Simulation summary

* B1 Mg1 O4 Sc1 (space group Pnma, #62): r2SCAN meta-GGA phonon frequency with the largest IR intensity 1167 cm^-1, integrated intensity of the strongest infrared band 1313 km/mol per formula unit, summed intensity of all IR-active modes per unit volume 88.27 km/mol per Å³, strongest IR peak intensity normalized to the sum of all IR intensities 21 %, frequency of the highest optical mode at q = 0 neglecting LO–TO splitting 1407 cm^-1